DFT results

| crystal | space group | system | method | remark | calculated energy gap [eV] | experimental value |
|---|---|---|---|---|---|---|
| ordered Si0.5Ge0.5 | R3m, #160 | - | hybrid DFT (HSE06) | - | 1.05 | Si0.5Ge0.5 (alloy, amorphous): optical gap = 1.45 eV (film, hydrogenated a-Si,Ge:H, about 50 at.% Ge, glow discharge, Tauc plot) |
| Mg3SeTe2 | Imm2, #44 | (010) in-plane biaxial strain of +2.25%, no out-of-plane cell relaxation | HSE06@PBE | - | 2.77 | - |
| CuBiH4 | Cmmm, #65 | at a pressure of 2 GPa | DFT-LDA | - | 0.00 | - |
| 2H-WSe2 | - | - | GW (G0W0@PBE) | doubtful | 1.47 | band gap = 1.2 eV (layer-type) |
| PbSrHfSnO6 | Pmmm, #47 | using the BaSrHfSnO6 cell parameters | r2SCAN+rVV10 | - | 3.90 | - |
| GeBi2Sb2Te7 | P3m1, #156 | (0001)-plane biaxial strain: -1.5% | rev-vdW-DF2 | - | 0.32 | - |
| Mn3SSe2 | C2/m, #12 | (010)-plane biaxial strain: +1.5% | LAK | - | 1.55 | - |
| Mo4FeCoB4 | P4/m, #83 | (110)-plane biaxial strain: +2% | revPBE | - | 0.00 | - |
| SnMgO2 | P4mm | - | PBEsol+D3 | doubtful: it relaxed to a cell whose proportions differ from the given one's by over 8% | 1.23 | - |
| CaMgOS | Pm, #6 | Pm atomic arrangement with 67% mixed pairs | HSE06@PBE | doubtful: the cells may differ in a second way, such as a distortion that only some of them made, so their differences needn't come from the stated change | 3.68 | - |
| ZrGeO4 | Cmmm, #65 | - | DFT (r2SCAN) | - | 1.83 | - |
| InAl2As3 | Cm, #8 | using the InAl2P3 cell parameters | HSE06@PBE | - | 2.18 | - |